crystal & space group & system & functional & result \\
\hline
O6PbSnTiZr & Imm2 & - & r2SCAN meta-GGA & maximum first-shell bond length around oxygen 2.096 angstrom \\
indium gallium oxide InGa3O6 & Cm & ε_biax = +3.6% in the (100) plane & DFT (PBE) & maximum first-shell bond length around oxygen 2.260 angstrom; perpendicular strain ε⊥ along the (100) normal -6.810 % \\
GeHf2O6 & C222 & at 1 GPa & DFT (PBEsol) & maximum first-shell bond length around oxygen 1.927 angstrom; dilatation ΔV/V -1.216 % \\
CdZnW2O8 & P2 & +3% biaxial strain in the (100) plane & DFT (PBEsol) & maximum first-shell bond length around oxygen 2.421 angstrom; perpendicular strain ε⊥ along the (100) normal -2.993 % \\